First-principles data

When Ru5Ir7 (31-3) (Cm) is calculated with the study of adsorption in BEEF-vdW (on RPBE's structures), the BEEF-vdW ensemble uncertainty in the H adsorption energy is 0.09 eV, the BEEF-vdW ensemble uncertainty in the S adsorption energy is 0.23 eV and the BEEF-vdW ensemble uncertainty in the adsorption energy difference between H and S is 0.17 eV.
When the (310) surface of Zr3Be2B4 (C2/m) is calculated with the study of adsorption in BEEF-vdW (on RPBE's structures), the BEEF-vdW ensemble uncertainty in the H adsorption energy is 0.10 eV, the BEEF-vdW ensemble standard deviation of the OH adsorption energy is 0.28 eV and the Bayesian error estimate (BEEF-vdW) for the difference in hydrogen and OH adsorption energies is 0.20 eV.
We ran the study of adsorption in BEEF-vdW (on RPBE's structures) on a (010)-oriented surface of sylvanite (AgAuTe4) and found that its BEEF-vdW ensemble uncertainty in the H adsorption energy is 0.12 eV, its BEEF-vdW ensemble uncertainty in the S adsorption energy is 0.13 eV and its BEEF-vdW ensemble uncertainty in the adsorption energy difference between H and S is 0.10 eV.
When PrMgRh (101) (Pnma) (slab: large) is calculated with the study of adsorption in BEEF-vdW (on RPBE's structures), the BEEF-vdW ensemble uncertainty in the H adsorption energy is 0.07 eV.